At the DFT-r2SCAN level, SiO2: α-quartz with 2 N, 1 P and 1 H added, and 1 O and 1 Si removed, in charge state +1, structure fe668b shows an energy relative to the initial configuration of -3.28 eV.

According to r²SCAN+rVV10, Li2PtAs (space group F-43m) has a volume per atom of 13.5 Å³ per atom.

At the PBEsol level, Si: the Si(001) surface with 1 As, 2 B and 1 H added, structure 76010d shows an energy relative to the initial configuration of -0.14 eV.

According to r²SCAN+rVV10, Re3TeSe4 (space group P-1) has a theoretical density of 8.73 g cm⁻³, an energy relative to competing phases of 4 meV per atom and an E_coh of 5.03 eV atom⁻¹.

At the ΔSCF with PBEsol level, {Lu10Ca2}[Al4Hf2Sc2](Al12)O48:Ce phosphor shows an emission energy Eem of 2.635 eV.

According to r²SCAN, GaAs:Zn ([Zn] = 10^19.3 cm⁻³, growth temperature 875 °C, anion share 1) has a log10 of the hole concentration in cm⁻³ of 19.30, an acceptor transition level relative to the VBM of 0.0222 eV, a log₁₀(compensating charge density/cm⁻³) of 17.27 and a dopant supersaturation of -0.513 eV.

According to DFT-PBE, the (100) surface of Y2Os (space group I4/mcm) has a work function Φ of 2.50 eV.

According to DFT-HSE06, NaCuO2 (space group C2/m) has a calculated energy gap of 2.50 eV.

According to r²SCAN+rVV10, Sc2O2S (space group P63/mmc) has an enthalpy of formation of -3.39 eV atom⁻¹. As measured, it has a formation enthalpy of -1828 kJ/mol (hexagonal, 298 K).

According to DFT-r2SCAN, CaThGe3 (space group Pmmn) has a calculated energy gap of 0.00 eV.

At the DFT-r2SCAN level, Rh3Ga2Ge5 (space group I4/mmm) shows a net spin moment of 0.00 μB per atom.

According to DFT-r2SCAN, LaAuO2 (space group R-3m) has a theoretical density of 7.88 g cm⁻³, an energy relative to competing phases of 60 meV per atom and an E_coh of 5.61 eV atom⁻¹.